Simulation summary

We ran RPBE on the (100) surface of Sr2Cu3O5 (space group Cmmm) (slab: large) and found that its RPBE E_ad(CH3) is 0.13 eV. We ran RPBE on alpha-BMo(001) surface (slab: large) and found that its RPBE E_ad(CH3) is 0.61 eV. We ran RPBE on Ge2Ni2Th(100) surface (space group #139) (slab: large) and found that its RPBE E_ad(CH3) is 0.38 eV. We ran RPBE on the (001) surface of KTa2Nb2O6 (space group P4/mmm) and found that its RPBE E_ad(CH3) is 0.43 eV.